Calculated properties

Compound & Symmetry & Case & Theory & Result \\
\hline
Ra2TeF2 & I4/mmm, tetragonal & - & DFT (r2SCAN) & lattice constant a 4.506 Å; lattice constant c 14.41 Å; density 7.011 g/cm³; mean distance to the nearest neighbour 2.946 Å; shortest distance between two atoms 2.735 Å \\
Ni3Co2Si10 & I4/mmm, tetragonal & antimony atom occupying a silicon lattice site (site 3 of 3), with 10% antimony & rVV10 & density of states within about 0.4 eV of the Fermi level 0.294 states/eV per atom \\